Within DFT (PBEsol), Co<sub>2</sub>Mn<sub>13</sub> in C2/m (at 7.5 GPa) (remark: doubtful) is found to have a magnetic moment per atom of 0.06 Bohr magnetons per atom.
TmMn2Ge2 in I4/mmm was studied in rMS-RPBEl, where its magnetic moment per atom equals 1.18 Bohr magnetons per atom.
Fe<sub>4</sub>O<sub>5</sub> in Cmcm was studied in HSE06 hybrid DFT (remark: not the ground state; doubtful: the result may owe much to the strain of another method's geometry), where its magnetic moment per atom equals 1.56 Bohr magnetons per atom.
Rh<sub>3</sub>AgNi in Cm was studied in DFT (PBEsol), where its magnetic moment per atom equals 0.17 Bohr magnetons per atom.
CoSr<sub>2</sub>AsO<sub>6</sub> in I4/m was studied in DFT-LDA (remark: not the ground state), where its magnetic moment per atom equals 0.36 Bohr magnetons per atom.
Within MS2, C15 Fe<sub>2</sub>Zr is found to have a magnetic moment per atom of 1.09 Bohr magnetons per atom. When Fe2Zr (Fd-3m) is measured, the saturation moment per atom is 1.04 μB (cubic Laves, polycrystal, 4.2 K, saturation magnetization).
Within r2SCAN meta-GGA, Cu<sub>4</sub>PtCo<sub>3</sub> in P2/m (+0.8% biaxial strain in the (001) plane) is found to have a magnetic moment per atom of 0.73 Bohr magnetons per atom.
Within DFT-LDA, Ca2CoAu3 in C2/m is found to have a magnetic moment per atom of 0.00 Bohr magnetons per atom.
Within rev-vdW-DF2, CrSCl (chromium sulfide chloride) in Pmmn (-0.5% biaxial strain in the (001) plane) is found to have a magnetic moment per atom of 1.00 Bohr magnetons per atom.
CdMnSrP in P4/nmm (on the lattice of SrMnZnP) was studied in r2SCAN meta-GGA, where its magnetic moment per atom equals 0.49 Bohr magnetons per atom.
FeMn<sub>3</sub>Nb<sub>4</sub> in Pmmm (-0.8% biaxial strain in the (010) plane) was studied in DFT (PBEsol), where its magnetic moment per atom equals 0.08 Bohr magnetons per atom.
Li<sub>2</sub>MoF<sub>6</sub> (lithium hexafluoromolybdate(IV)) in P312 (-1.5% biaxial strain in the (0001) plane) was studied in DFT-LDA, where its magnetic moment per atom equals 0.22 Bohr magnetons per atom.